Calculated properties

Compound	Space group	measured	Theory	Result
Co3Th7	P63mc	-	DFT-r2SCAN	net magnetization 0.0 μ_B/atom
cobalt diperchlorate	R-3	-	r²SCAN+rVV10	formation energy from the elements -0.2 eV/atom
(110)-oriented CuCsO surface	Cmcm	-	DFT-r2SCAN	valence band maximum below the vacuum level 1.6 eV
Nb25Ba4O40	P2/m	-	r²SCAN, at 300 K with vibrations	vibrationally corrected r²SCAN volume at room temperature 13.17 Å³/atom
Al2BeTe4	I-4	-	DFT-HSE06	formation energy from the elements -0.6 eV/atom
Bi2Zr4O11	C2/c	-	DFT-HSE06	theoretical direct gap Eg^dir 4.57 eV
AlTiAu2	Fm-3m	-	r²SCAN+rVV10	bulk modulus 162 GPa
Cr2BaO4	Pmmn	-	DFT-r2SCAN	bulk modulus 129 GPa
Nb4TiC4	I4/m	-	DFT-r2SCAN	G-modulus 153 GPa; elastic modulus (E) 376 GPa
(103)-oriented Ni2ZrSi2 surface	I4/mmm	-	RPBE	RPBE ΔE_ads(*H) -0.02 eV
rutile-type iridium(IV) oxide	-	density = 11.7 g/cm³, cohesive energy = 4.6736 eV per atom (tetragonal, 0 K)	DFT-r2SCAN	theoretical density 11.70 g/cm³; decomposition energy ΔEd (compound minus competing phases) -246 meV per atom; atomisation energy per atom 5.22 eV/atom; electronic density of states at the Fermi level N(EF) 0.47 per eV per atom
(110)-oriented Ir2AlO6 surface	P42/mnm	-	DFT-r2SCAN	work function 6.5 eV